DFT results

Crystal & Symmetry & Case & Theory & Result \\
\hline
B27-TiB & - & -2.4% (010) biaxial strain & DFT-r2SCAN & longest center-to-vertex distance in the Ti coordination polyhedron 2.468 Å; ε$_{zz}$ (z normal to the (010) plane) 0.699 % \\
orthorhombic Cu$_3$AgTiTe$_4$ & I222 & -2.4% (001) biaxial strain & DFT-r2SCAN & longest center-to-vertex distance in the Ti coordination polyhedron 3.043 Å; ε$_{zz}$ (z normal to the (001) plane) 2.550 % \\
monoclinic ordered Zr$_{0.25}$Ti$_{0.75}$O$_2$ & Pm & +2.4% [010] uniaxial strain & DFT-r2SCAN & longest center-to-vertex distance in the Ti coordination polyhedron 2.063 Å; average lateral strain -0.285 % \\
TiCu2 & Cmcm & - & DFT-r2SCAN & longest center-to-vertex distance in the Ti coordination polyhedron 2.913 Å \\
orthorhombic Ti$_4$GeN$_2$ & Cmcm & -1.5% [100] uniaxial strain & DFT-r2SCAN & longest center-to-vertex distance in the Ti coordination polyhedron 2.189 Å; average lateral strain 0.476 % \\
orthorhombic ordered Zr$_{0.5}$Ti$_{0.5}$Si & Pmm2 & under 3 GPa & DFT-r2SCAN & longest center-to-vertex distance in the Ti coordination polyhedron 3.493 Å; relative volume variation -2.521 % \\
orthorhombic TiRu$_3$Al$_5$ & Imm2 & under 5 GPa & DFT-r2SCAN & longest center-to-vertex distance in the Ti coordination polyhedron 2.949 Å; relative volume variation -3.346 % \\
monoclinic Zr$_2$TiMoN$_4$ & P2/m & +3% (100) biaxial strain & DFT-r2SCAN & longest center-to-vertex distance in the Ti coordination polyhedron 2.204 Å; ε$_{zz}$ (z normal to the (100) plane) -2.339 % \\
monoclinic TiNb$_4$N$_5$ & C2/m & under 6 GPa & DFT-r2SCAN & longest center-to-vertex distance in the Ti coordination polyhedron 2.104 Å; relative volume variation -1.926 % \\
monoclinic Ti$_3$Co$_7$ & C2/m & under 5 GPa & DFT-r2SCAN & longest center-to-vertex distance in the Ti coordination polyhedron 2.808 Å; relative volume variation -2.106 % \\
monoclinic ZrTi$_2$PtSi$_4$ & Pm & +0.8% (001) biaxial strain & DFT-r2SCAN & longest center-to-vertex distance in the Ti coordination polyhedron 2.810 Å; ε$_{zz}$ (z normal to the (001) plane) -1.079 % \\
TiNb11 & Immm & at 8 GPa & DFT-r2SCAN & longest center-to-vertex distance in the Ti coordination polyhedron 2.827 Å; relative volume variation -4.264 % \\
orthorhombic ordered Hf$_{0.75}$Ti$_{0.25}$O$_2$ & Pmmm & under 4.5 GPa & DFT-r2SCAN & longest center-to-vertex distance in the Ti coordination polyhedron 2.124 Å; relative volume variation -1.569 % \\
Ti7W5 & Cmmm & +1.5% biaxial strain in the (001) plane & DFT-r2SCAN & longest center-to-vertex distance in the Ti coordination polyhedron 3.584 Å; ε$_{zz}$ (z normal to the (001) plane) -1.502 % \\
orthorhombic Ti$_2$TaMoCo$_{12}$ & Fmm2 & under 2.5 GPa & DFT-PBEsol & longest center-to-vertex distance in the Ti coordination polyhedron 2.567 Å; relative volume variation -1.068 % \\
orthorhombic Zr$_4$TiTaN$_6$ & Amm2 & -1% (100) biaxial strain & DFT-r2SCAN & longest center-to-vertex distance in the Ti coordination polyhedron 2.224 Å; ε$_{zz}$ (z normal to the (100) plane) 0.519 % \\
monoclinic TiPt$_2$S$_5$Se & Cm & +0.75% [100] uniaxial strain & r²SCAN+D3(BJ) & longest center-to-vertex distance in the Ti coordination polyhedron 2.607 Å; average lateral strain -0.146 % \\
monoclinic Ti$_7$Mn$_2$ & C2/m & -1.6% (001) biaxial strain & DFT-r2SCAN & longest center-to-vertex distance in the Ti coordination polyhedron 3.004 Å; ε$_{zz}$ (z normal to the (001) plane) 1.272 % \\
orthorhombic TiRuAl & Amm2 & -3% [001] uniaxial strain & DFT-r2SCAN & longest center-to-vertex distance in the Ti coordination polyhedron 3.154 Å; average lateral strain 0.992 % \\
monoclinic HfTiCSi & Pm & +3% (100) biaxial strain & DFT-r2SCAN & longest center-to-vertex distance in the Ti coordination polyhedron 2.384 Å; ε$_{zz}$ (z normal to the (100) plane) -1.538 % \\
monoclinic ordered Zr$_{0.5}$Ti$_{0.5}$N & C2/m & -1.5% [100] uniaxial strain & DFT-r2SCAN & longest center-to-vertex distance in the Ti coordination polyhedron 2.281 Å; average lateral strain 0.411 % \\
triclinic MnTiF$_6$ & P-1 & -1% (010) biaxial strain & DFT-PBEsol & longest center-to-vertex distance in the Ti coordination polyhedron 1.876 Å; ε$_{zz}$ (z normal to the (010) plane) -0.398 % \\
orthorhombic Ti$_2$NbSb & Ama2 & -0.75% (001) biaxial strain & DFT-r2SCAN & longest center-to-vertex distance in the Ti coordination polyhedron 3.361 Å; ε$_{zz}$ (z normal to the (001) plane) 0.973 % \\
orthorhombic TiNbMo$_5$ & Fmm2 & -0.5% [010] uniaxial strain & DFT-r2SCAN & longest center-to-vertex distance in the Ti coordination polyhedron 3.292 Å; average lateral strain 0.167 % \\
orthorhombic ordered Hf$_{0.25}$Zr$_{0.25}$Ti$_{0.5}$Ge$_2$ & Pmm2 & - & DFT-r2SCAN & longest center-to-vertex distance in the Ti coordination polyhedron 3.004 Å \\
orthorhombic Ti$_2$Pd$_2$GaSb & Ama2 & under 2.5 GPa & DFT-r2SCAN & longest center-to-vertex distance in the Ti coordination polyhedron 3.087 Å; relative volume variation -1.763 % \\
orthorhombic Ti$_3$Sn & - & -4.5% (001) biaxial strain & DFT-r2SCAN & longest center-to-vertex distance in the Ti coordination polyhedron 2.975 Å; ε$_{zz}$ (z normal to the (001) plane) 2.901 % \\
orthorhombic WTi$_2$IrO$_8$ & Cmm2 & under 15 GPa & DFT-r2SCAN & longest center-to-vertex distance in the Ti coordination polyhedron 2.018 Å; relative volume variation -5.118 % \\
orthorhombic ordered Zr$_{0.75}$Ti$_{0.25}$Se$_2$ & Cmmm & - & DFT-HSE06 & longest center-to-vertex distance in the Ti coordination polyhedron 2.673 Å \\
monoclinic TaTi$_2$Se$_6$ & C2/m & -3.6% (001) biaxial strain & r²SCAN+D3(BJ) & longest center-to-vertex distance in the Ti coordination polyhedron 2.590 Å; ε$_{zz}$ (z normal to the (001) plane) 4.971 % \\